Compound  Symmetry  Functional  Remark  Result
La$_{8}$IrPd$_{2}$  C2/m, no. 12  r²SCAN  -  Pd 4d orbital occupancy per atom 9.2; E$_{F}$-referenced center of mass of the occupied Pd 4d partial DOS -3.47 eV
RbCdF$_{3}$  R-3c, no. 167  r²SCAN  -  electron effective mass 0.46 m0
Sr$_{2}$Au$_{2}$In$_{3}$  C2/m, no. 12  r²SCAN  metallic, and in good metals electrons carry most of the heat  ratio of bulk modulus to shear modulus 2.58; v$_{l}$ 3.05 km s⁻¹; shear wave velocity 1.54 km s⁻¹; Debye velocity 1.73 km s⁻¹; Debye characteristic temperature 173 K; theoretical minimum κ$_{L}$ 0.38 W/(m·K)
LaCoSi$_{3}$  Cmmm, no. 65  r²SCAN  -  formation energy from the elements -0.5 eV atom⁻¹
YZr$_{2}$Co$_{3}$  P4/mmm, no. 123  r²SCAN  -  Y atomic magnetic moment μ(Y) -0.19 μB; Zr atomic magnetic moment μ(Zr) -0.29 μB
Sr$_{2}$LaTaO$_{6}$  P2$_{1}$/c, no. 14  r²SCAN  -  ratio of bulk modulus to shear modulus 2.26; v$_{l}$ 5.72 km s⁻¹; shear wave velocity 3.02 km s⁻¹; Debye velocity 3.37 km s⁻¹; Debye characteristic temperature 407 K; theoretical minimum κ$_{L}$ 1.1 W/(m·K)
GdBiV$_{2}$O$_{8}$  I-4m2, no. 119  r²SCAN  -  unsigned on-site spin magnetic moment (Gd, w/ SOC) 6.86 μB; total spin magnetic moment with spin-orbit coupling 6.97 μB per formula unit
HfIr$_{4}$Al$_{3}$  P4/mmm, no. 123  r²SCAN  metallic, and in good metals electrons carry most of the heat  electronic thermal conductivity at 300 K from the Wiedemann–Franz law (PBEsol) 83 W/(m·K); ratio of bulk modulus to shear modulus 2.10; v$_{l}$ 5.18 km s⁻¹; shear wave velocity 2.80 km s⁻¹; Debye velocity 3.12 km s⁻¹; Debye characteristic temperature 381 K; theoretical minimum κ$_{L}$ 1.0 W/(m·K)
SrAgTeBr  R-3m, no. 166  r2SCAN+rVV10 shifted to the HSE06 gap  -  computed absorption onset relative to the band gap 0.04 eV; threshold energy for direct absorption of 10 per micrometer 3.24 eV; absorption coefficient at 589 nm from direct transitions 0.00 per μm; theoretical maximum power conversion efficiency of a 0.5 μm thick solar cell from direct absorption 11.3 %
NiCu$_{5}$Ga$_{2}$  P4/mmm, no. 123  r²SCAN  -  ρλ along the worst axis 8.62 ×10⁻¹⁶ Ω m²
CsHgInBr4  C2/m  r2SCAN+rVV10  -  Cs 5p orbital occupancy per atom 6.0; DOS-weighted average of E − E$_{VBM}$ over occupied Cs 5p states -7.79 eV; Hg 5d orbital occupancy per atom 10; DOS-weighted average of E − E$_{VBM}$ over occupied Hg 5d states -4.42 eV; In 5s orbital occupancy per atom 0.9; DOS-weighted average of E − E$_{VBM}$ over occupied In 5s states -6.90 eV
PbThTe3  P21/m  HSE06  -  computed minimum direct band gap 1.14 eV; computed electronic band gap E$_{g}$ with SOC included 0.84 eV; computed SOC-corrected minimum direct gap 0.98 eV